Computed values

Calculations on an O atom (bonded to 4 Zn at 1.92 to 2.10 Å) in amorphous oxide with a metal composition of In:Ga:Zn = 1:3:6 (defect-free quenched configuration #5) with r2SCAN meta-GGA (remark: such values missed their lab check; a learned potential made the glass) yield a quadrupole coupling C_Q of ¹⁷O of -1.64 MHz and a field-gradient asymmetry η of 0.80. With PBEsol on HSE06 geometries, we obtain for Zn on B's site in BN (space group F-43m) (charge +1, spin 1, about C3v symmetry, nucleus: B with 4 N at 1.54 to 1.57 Å, 1.54 Å from the atom with the most spin, mean of 6 alike) an isotropic ¹¹B hyperfine coupling a of -3.48 MHz, an axial ¹¹B hyperfine coupling b (A∥ = a + 2b) of 0.62 MHz, a quadrupole coupling eQVzz/h of ¹¹B of 0.21 MHz and a net spin on the atom (in its Voronoi cell) of 0.005 electrons. With r2SCAN meta-GGA, we obtain for the recoil ejection of O from the surface of α-Al2O3(0001) after fluorination, with 15.3 bridging F per nm² (kick 25° from the outward normal at a random open azimuth to the O atom with 4 O-Al bonds to the surface, 2.07 Å below the highest atom, 1.37 nm² cell at 0 K) (remark: not checked against measurements) a frozen-atom removal energy (to take neutral O far away with every atom frozen) of 10.41 eV. Calculations on Si2Cl6* → SiCl2SiCl3* + Cl* on Co/Si-terminated CoSi(100) with 3.4 preadsorbed CO per nm² (1.17 nm² surface supercell) with rev-vdW-DF2 (remark: this method missed its lab check on clean surfaces' barriers; any barrier to entering the layer is left out) yield an energy of the transition state relative to the gas-phase reactant of -1.03 eV. With DFT (PBEsol), we obtain for Nb at a Σ = 13 (31-40)[0001] symmetric tilt GB in hexagonal close-packed Ru (1 solute atom per 0.83 nm²) (remark: only its sign in r2SCAN was checked against measurements) a Rice-Wang change in the work of separation per solute atom (negative if embrittling) (solute left where the cleavage finds it) of 0.37 eV. Calculations on one He atom in Hf2Si2O5N2 glass (site of lowest insertion energy in one supercell, nearest atom of the unperturbed glass 2.97 Å from its center, tightest contact He–O 2.98 Å) with r2SCAN on r2SCAN+rVV10 geometries (remark: not checked against measurements; a learned potential made the glass) yield a solution energy (from the free gas, negative if bound) of 0.00 eV. Calculations on S on O's site next to Ti on Hf's site in monoclinic HfO2 (space group P21/c) (charge +1, spin 1/2, on the O site with 3 Hf at a mean 2.08 Å, about C1 symmetry, nucleus: Hf with 6 O at 2.03 to 2.21 Å and 1 S at 2.87 Å, 2.87 Å from the atom with the most spin) with DD-PBE0 on HSE06 geometries (remark: this charge is never the stable one; the isotropic part lacks core polarization) yield an isotropic ¹⁷⁷Hf hyperfine coupling a of 10.1 MHz and an axial ¹⁷⁷Hf hyperfine coupling b (A∥ = a + 2b) of 3.97 MHz. Calculations on Ag on Zn's site in wurtzite ZnO (space group P63mc) (charge -1) with HSE06 (partly with r2SCAN force constants) + T-matrix (remark: not checked against measurements; the defect's scattering is probably a little low; a charged defect's resonance can depend on the cell's size) yield a lowest resonant phonon-scattering frequency (sharp or broad, from the scattering phase shifts) of 1.4 THz. With binary-encounter-Bethe (BEB) theory on G0W0 levels//ωB97X-D3(BJ), we obtain for gaseous RhCp(C2H4)2 (name: (cyclopentadienyl)bis(ethylene)rhodium) (remark: not checked against measurements) an electron-impact ionization rate coefficient (Maxwellian electrons, kT = 2 eV) of 1.8e-15 m³/s, an electron-impact ionization rate coefficient (Maxwellian electrons, kT = 3 eV) of 1.1e-14 m³/s, an electron-impact ionization rate coefficient (Maxwellian electrons, kT = 5 eV) of 5.5e-14 m³/s and an electron-impact ionization rate coefficient (Maxwellian electrons, kT = 10 eV) of 2.5e-13 m³/s. Calculations on the reaction MoCl4* → MoCl3* + Cl* on Si-terminated tetragonal MoSi2(112) precovered with 6.5 CH3 per nm² (1.24 nm² cell) with harmonic transition-state theory on RPBE//rev-vdW-DF2 (remark: the layer has a lower arrangement that the search missed; the surface itself rearranges; the layer rearranges into a higher form than its reference, and a lower one may exist; may include a further rebuilding of the surface; may be too fast, as any rise to the separated fragments isn't counted) yield a log10 of the reaction probability per collision from the gas (300 °C, if the layer doesn't block it) of -28.3. Calculations on breakdown of W(C2H5)F already adsorbed on tungsten (110) into WF* and C2H5* with harmonic transition-state theory on RPBE//rev-vdW-DF2 yield a log10 of the forward rate constant in s⁻¹ (200 °C) of 4.5, a log10 of the forward rate constant in s⁻¹ (300 °C) of 6.0, a log10 of the forward rate constant in s⁻¹ (400 °C) of 7.0 and a log10 of the backward rate constant in s⁻¹ (300 °C, per site at unit coverages) of 6.5. Calculations on gaseous Co(Si(OH)3)Cp with ωB97M-V//ωB97X-D3(BJ) (remark: a ground state's spin is unsure) yield an energy of the doublet relative to the quartet of 28.3 kJ/mol. Calculations on Mg on In's site next to N on O's site in bixbyite In2O3 (space group Ia-3) (charge +1, C1 symmetry, local vibrational mode: the 2nd highest of 2, in a phonon gap) with HSE06 at r2SCAN's lattice (remark: its lab check passed, but had no case like this; may lie within the host's longitudinal optical band) yield a harmonic wavenumber of 270 cm-1. With r2SCAN molecular dynamics, we obtain for the recoil ejection of TiCl from the surface of chlorinated rutile TiO2(110), with 2.6 terminal Cl and 2.6 bridging Cl per nm² (one run with TiCl recoiling as a unit at an initial 23.34 eV along the outward normal, bound to the surface by 5 Ti–O bonds, its Ti starting 2.21 Å below the uppermost atom, 1.15 nm² supercell at 0 K) a force pulling the TiCl back (at 71.56 fs) of 2.25 eV/Å, a force pulling the TiCl back (at 88.51 fs) of 1.61 eV/Å, a force pulling the TiCl back (at 110.74 fs) of 0.91 eV/Å, a force pulling the TiCl back (at 132.77 fs) of 0.57 eV/Å and a force pulling the TiCl back (at 159.53 fs) of 0.39 eV/Å. Calculations on the protonolysis reaction Ir(CH3O)F5(g) + CH3OH(g) → Ir(CH3O)2F4(g) + HF(g) with ωB97M-V//ωB97X-D3(BJ) yield a Eckart tunneling factor at the highest transition state (100 °C) of 1, a Eckart tunneling factor at the highest transition state (200 °C) of 1, a Eckart tunneling factor at the highest transition state (300 °C) of 1 and a Eckart tunneling factor at the highest transition state (400 °C) of 1. With r2SCAN meta-GGA, we obtain for a Zn substitutional on Si in rhodium silicide (RhSi) (space group Pnma, #62) (Δμi ≤ 0 and vacancy E_f ≥ 0 as the only bounds on the rich limits, no limits from other compounds) (remark: not checked against measurements) a solution energy (Rh-rich, Zn from bulk Zn) of -0.27 eV and a solution energy (Si-rich, Zn from bulk Zn) of 1.42 eV. With r2SCAN+rVV10//rev-vdW-DF2, we obtain for the reaction Co(acac)3(g) + Si2H6(g) → CoSi2(s) + 3 CH3CCH(g) + 6 CO(g) + 15/2 H2(g) (acac: acetylacetonate) (remark: this method missed its lab check, putting depositions too far uphill) an electronic reaction energy of 14.91 eV, a reaction free energy with each gas at 1 bar (200 °C) of 3.09 eV, a reaction free energy with each gas at 1 bar (300 °C) of 1.00 eV and a reaction free energy with each gas at 1 bar (400 °C) of -1.10 eV. Calculations on an O atom (bonded to 2 Ga and 1 Zn; 3.84 Å from the defect) at interstitial H (charge +1; as a hydroxyl; nearest metals Ga at 2.4 Å, Zn at 2.5 Å, Ga at 2.8 Å, Zn at 2.9 Å and Ga at 3.1 Å) in amorphous In-Ga-Zn oxide (In:Ga:Zn = 3:2:1) with HSE06 on r2SCAN geometries (remark: such values missed their lab check; a learned potential made the glass) yield a quadrupole coupling C_Q of ¹⁷O of 5.56 MHz. Calculations on wurtzite GaN with 8.33% Zn and 8.33% Ti on the cation sublattice (+2% biaxially strained (0001) film, disorder represented by a single Ga40Zn4Ti4N48 SQS, concerted polarization flip through the flat-layered hexagonal structure) with DFT (PBEsol) (remark: not checked against measurements) yield a switching barrier of 350.5 meV per formula unit, an energy of the reversed state relative to the start, with the dopants left in place of 0.6 meV per formula unit and a spontaneous polarization (half the charge switched along c) of 123.9 μC/cm². With r2SCAN meta-GGA, we obtain for a near-interfacial O_i defect in the SiO2-on-Si(001) structure (model #3) (2.4 Å into a-SiO2 from interface 1, 2 Si neighbours at q = 0, 2 Si neighbours at q = -2, EF = E_VBM(Si), vs. O2 molecules) (remark: one site in one model; its depth differs with its charge; not checked against measurements) a formation energy (charge -2) of 1.93 eV. Calculations on a Ga atom (bonded to 4 O at 1.81 to 1.88 Å) (the lower in coupling of 2 such) in amorphous In-Ga oxide (In:Ga = 1:5) (defect-free, quenched sample 8) with HSE06 on r2SCAN geometries (remark: such values missed their lab check; a learned potential made the glass) yield a quadrupole coupling C_Q of ⁷¹Ga of 13.9 MHz. Calculations on interstitial Mn in GaAlSb2 (space group P-4m2, #115) (ordered alloy) with r2SCAN+rVV10 with HSE06 band edges (remark: a lower state may be missing; a further charge may be stable) yield a highest stable charge of 2 e and a lowest stable charge of 0.00 e. Calculations on gaseous Ir(dmae)2 (name: bis(2-dimethylaminoethoxo)iridium) with binary-encounter-Bethe (BEB) theory on Hartree-Fock orbitals with an ωB97M-V threshold (remark: not checked against measurements; its ionization threshold is unsure) yield a total electron-impact ionization cross section at 8 eV of 0.248 Å². Calculations on a Ruddlesden-Popper Sr4Ti3O10 supercell (2 f.u.) containing 2 La and 2 Na on the Sr sublattice (lowest arrangement found, stress-free, space group Pc, the ideal Ruddlesden-Popper cell's axes a ≤ b, single domain at 0 K and fixed strain) with DFT-LDA (remark: the same calculation in r2SCAN+rVV10 missed its lab check; the Ruddlesden-Popper cell can't hold tilts that may lower it; the cell is polar, so this may be a frozen ferroelectric's response; its symmetry isn't settled) yield a lowest principal static permittivity of 20.6, a middle principal static permittivity of 79.4 and a highest principal static permittivity of 100. Calculations on an O atom (bonded to 2 In and 1 Zn; 3.76 Å from the defect) at two interstitial H from a split H2 (charge 0; as one H on metal and a hydroxyl; the metals nearest to either H are In at 1.9 Å, Zn at 2.4 Å, Zn at 2.4 Å, Zn at 2.5 Å and Zn at 2.5 Å) in amorphous oxide with a metal composition of In:Ga:Zn = 2:1:2 with LAK on r2SCAN geometries (remark: such values missed their lab check; a learned potential made the glass) yield a quadrupole coupling C_Q of ¹⁷O of 4.49 MHz. With PBEsol (partly with r2SCAN force constants) + T-matrix and Boltzmann transport, we obtain for Hf on Ga's site in zinc-blende GaSb (space group F-43m) (charge +1, no free-carrier scattering) (remark: the same calculation in r2SCAN missed its lab check on dopants that give free carriers; the defect's scattering is probably a little low; the host's gap nearly or wholly closes in this functional) a threshold defect concentration (lowering the lattice thermal conductivity at 300 K by 10%) of 1.5e+18 cm⁻³ and a threshold defect concentration (lowering the lattice thermal conductivity at 300 K by 50%) of 4.2e+19 cm⁻³. Calculations on the band of the symmetric Mo-N stretch of N bonded to two C and two Mo (mixed with the motion of the slab's own bonds; one mode per cell) at the reacting site before the step NMe2* + H* → HNMe2 (earlier: HNMe2 dissociates at a bond to H) on pristine Mo(110) (1.1 nm² supercell) with rev-vdW-DF2 (remark: not checked against measurements) yield an infrared intensity (per cell, field normal to the surface) of 1.7 km/mol. Calculations on the Pd_Cu defect 4.1 Å below the Cu(111) surface with rev-vdW-DF2 yield a height of Pd above the clean surface's top atoms of -4.13 Å, a displacement of Pd from the lattice site of 0.02 Å, a distance from Pd to the nearest Cu of 2.58 Å, a Bader charge of Pd of -0.38 e and a largest displacement of a host atom of 0.06 Å. With HSE06 ΔSCF on r2SCAN+rVV10 geometries, we obtain for a Br atom (no bond to the surface; accepting 5 H bonds from N) of reacted HBr (split into Br (with no bond to the surface) and H (on N)) on NH2/H-terminated GaN(10-10) (one NH2 on each top-layer Ga, one H on each top-layer N) (surface concentration Γ = 1.01 nm⁻²) (remark: not checked against measurements; other products may be lower) a core-level Br 3d5/2 binding-energy shift (relative to Br bonded to H in gaseous HBr) of -5.54 eV. Calculations on the Nb-Sr pair (Nb(Zr)–Sr(Zr)) in monoclinic zirconium dioxide (space group P2_1/c, #14) (charge -2, spin 1/2, about C1 symmetry, nucleus: O with 1 Nb at 2.04 Å and 2 Zr at 2.08 to 2.14 Å, 2.04 Å from the atom with the most spin) with r2SCAN on HSE06 geometries yield a quadrupole coupling eQVzz/h of ¹⁷O of -1.55 MHz and a net spin on the atom (in its Voronoi cell) of 0.032 electrons. With harmonic transition-state theory on rev-vdW-DF2, we obtain for the reaction (CH3)3CNH2* → CH3C(CH2)(CH3)NH2* + H* on Rh(111) precovered with 7.9 CO per nm² (1.01 nm² cell) (remark: this method missed its lab check on clean surfaces' barriers; may be too fast, as any rise to the separated fragments isn't counted) a log10 of the forward rate constant in s⁻¹ (200 °C) of 6.5, a log10 of the forward rate constant in s⁻¹ (300 °C) of 7.6 and a log10 of the forward rate constant in s⁻¹ (400 °C) of 8.3. With HSE06 on r2SCAN geometries, we obtain for an O atom (bonded to 4 In at 2.07 to 2.22 Å) in a-InZnO (In:Zn = 2:1) (defect-free quenched configuration #4) (remark: such values missed their lab check; a learned potential made the glass; the sign means little, as η is near 1) a quadrupole coupling C_Q of ¹⁷O of 1.54 MHz.